Formula, Space group, Functional, R at λ = 450 nm [%], R at λ = 550 nm [%], R at λ = 633 nm [%], R at λ = 650 nm [%]
La6CoRh2Au, R3, DFT-r2SCAN, 52, 53, 54, 54
Sr2MnPtO6, I4/m, r2SCAN+U, 19, 21, 27, 28
YScInAl, P4mm, DFT-r2SCAN, 57, 59, 58, 58
Mg4Pt2GaAl, P-6m2, DFT-r2SCAN, 53, 56, 51, 51
Ti4ZnC2As, P-6m2, DFT-r2SCAN, 45, 46, 46, 46
SrAgCl4, Pmmn, r2SCAN+rVV10, 6, 18, 26, 27
AgTi3Se6, R-3, DFT-r2SCAN, 29, 28, 36, 36
Sc5Rh6In, Immm, DFT-r2SCAN, 32, 43, 55, 56